{"compound": "Ga3InP2Sb2", "space_group": "Cmm2", "system": "P1 order", "method": "r²SCAN", "ΔE relative to the Cmm2 configuration [meV atom⁻¹]": 0.000}